DFT results

hydroxylated m-ZrO₂(-111) slab with 4.5 bridge-bonded OH per nm² of surface, C atom (bonded to H, C and N; 2.9 Å above the adsorbate-free surface's top heavy atom) of intact adsorbed imidazole, coverage 0.75 per nm²
functional: r2SCAN ΔSCF on r2SCAN+rVV10 geometries
remark: its lab check passed, but had no case like this
C 1s binding energy (referenced to the vacuum level of the adsorbate-free surface, calibrated to one measured line): 291.07 eV

the reaction Al(N(CH3)2)(iPr-amd)* → Al(N(CH3)2)* + iPr-amd* on Al/Cu-terminated θ-CuAl2(101), iPr-amd: N,N'-diisopropylacetamidinate
functional: harmonic transition-state theory on r2SCAN+rVV10//rev-vdW-DF2
remark: the same calculation in rev-vdW-DF2 missed its lab check on barriers; the saddle has no imaginary mode on a rigid slab; the surface itself rearranges; the barrier may be too low, as DFT didn't follow the whole path; DFT didn't follow the whole path
base-10 logarithm of the forward reaction rate constant in s⁻¹ at 200 °C: -10.1
base-10 logarithm of the forward reaction rate constant in s⁻¹ at 300 °C: -6.2
base-10 logarithm of the forward reaction rate constant in s⁻¹ at 400 °C: -3.5
log₁₀(k_−1/s⁻¹), reverse step, per site with θ = 1 for each reacting adsorbate, T = 300 °C: -1.1

4H-carborundum, As_Si–B_C, in its lowest form at each charge
functional: DFT-HSE06
remark: its two charges lie on unlike sites or axes; not checked against measurements
(0/+1) donor level above the valence band: 0.16 eV
pressure derivative of the (+1/0) level position above the valence-band maximum: 1 meV/GPa
∂(E_CBM − ε(+1/0))/∂P: 1 meV/GPa

a-In–Ga–Zn–O with cation ratio In:Ga:Zn = 5:1:3, O atom (bonded to 3 In at 2.08 to 2.17 Å), defect-free, quenched sample 6
functional: LAK on r2SCAN geometries
remark: such values missed their lab check; a learned potential made the glass
¹⁷O quadrupolar coupling constant C_Q: 4.57 MHz

ordered Hf₀.₅Zr₀.₅O₂ (space group Pc), Ta_Hf–Y_Zr, polar orthorhombic phase, Hf and Zr in alternate (001) planes, charge -1, spin 1/2, about C1 symmetry, nucleus: O with 1 Ta at 2.09 Å, 2 Zr at 2.13 to 2.25 Å and 1 Hf at 2.28 Å, 2.09 Å from the atom with the most spin
functional: DD-PBE0 on HSE06 geometries
¹⁷O A_iso: 2.05 MHz
anisotropic ¹⁷O hyperfine coupling constant b (A∥ = a + 2b): -2.64 MHz
CQ(¹⁷O): -1.56 MHz
site spin magnetisation (Voronoi-cell integration): 0.025 electrons

amorphous InGaZnO₄ network, reaction Zn-O + H2S → Zn-SH + H-O of one molecule with one Zn-O bond, at one 2.06 Å bond picked as typical, with the attacked Zn bonded to 5 O, and the leaving O to 1 Ga, 1 Zn and 2 In at angles of 95°, 104° and 125° to the bond
functional: PBE0-D3(BJ) on r2SCAN+rVV10 geometries
remark: the same calculation in r2SCAN+rVV10 missed its lab check on reaction energies; a learned potential made the glass; other bonds change too; the search is unsure in glasses with a metal; the molecule falls apart with no barrier; includes a lasting rearrangement of the glass
reaction energy ΔE referenced to the isolated molecule and the bare glass, negative if favorable: 1.66 eV

Q³ α-cristobalite SiO₂(101) surface (4.9 SiOH nm⁻²), band of the torsion of CH3 bonded to C (one mode per cell) at the reacting site after the step O-H* + Si(nPr)Cl3 → O-Si(nPr)Cl2* + HCl, 1.6 nm² cell
functional: DFT-PBEsol
remark: not checked against measurements; the product may have lower forms; less sure, as it couples to atoms that were held; rough, from few k-points
in-plane IR intensity per cell (x + y): 0.3 km/mol

(001) face of monoclinic HfO₂, reconstructed while bare and then modified by O-to-S exchange at 2.8 per nm², recoil ejection of HfS from the surface, kick along the outward normal to the group HfS as a whole with ligands that it shared with its neighbours, which has 4 Hf-O, 1 Hf-S and 1 S-Hf bonds to the surface and whose Hf lies 1.16 Å below the highest atom, 1.06 nm² cell at 0 K, one trajectory after a recoil of 18.43 eV, the departing fragment being the kicked atoms with any ligands that hung on them, less any that have broken away
functional: r2SCAN molecular dynamics
fragment rise at 14.19 fs: 0.57 angstrom
fragment rise at 26.15 fs: 1.01 angstrom
fragment rise at 41.77 fs: 1.53 angstrom
fragment rise at 59.04 fs: 2.03 angstrom
fragment rise at 77.04 fs: 2.51 angstrom
fragment rise at 101.03 fs: 3.05 angstrom

Ir(111), with a quarter layer of O in fcc hollows (2×2), surface Ir atom (bonded to O and 9 Ir, and to C of the adsorbate; 1.1 Å below the adsorbate-free surface's top heavy atom) beside intact adsorbed Co(CO)3(NO), coverage 0.98 per nm²
functional: r2SCAN+rVV10
remark: partly dissociated, with a bond stretched by over 18%; at best metastable, as a reacted form is lower
interatomic distance between bonded Ir and O atoms: 2.06 angstrom
shortest Ir–Ir bond length: 2.61 angstrom
longest Ir-Ir bond distance: 2.83 angstrom
Ir–C bond length to the adsorbate: 2.11 angstrom

antiferrodistortive strontium titanium oxide, Mg_Ti–Hᵢ, charge 0, spin 1/2, about C1 symmetry, nucleus: Sr with 12 O at 2.61 to 2.92 Å, 2.81 Å from the atom with the most spin
functional: DD-PBE0 on HSE06 geometries
remark: this charge is never the stable one; some of the distortion may be the host's own; the isotropic part lacks core polarization
isotropic ⁸⁷Sr hyperfine coupling constant: 3.38 MHz
b(⁸⁷Sr) (hyperfine convention A∥ = a + 2b): -0.23 MHz

Al (space group Fm-3m), Ar migration by the interstitial mechanism, at rest Ar takes a site of Al and pushes that atom out, at the highest saddle for diffusion in three dimensions, Ar next to 7 Al, host Al displaced off the lattice sites
functional: DFT-r2SCAN
remark: rough, from a coarse k-mesh
trace of the relaxation volume tensor: 45.3 Å³

RuAl (space group Pm-3m), Ga migration by the vacancy mechanism, on Ru's site, paired with a vacancy of Ru
functional: PBEsol on r2SCAN geometries
remark: the same calculation in r2SCAN missed its lab check; an upper bound
activation energy of diffusion at a fixed vacancy concentration: 2.26 eV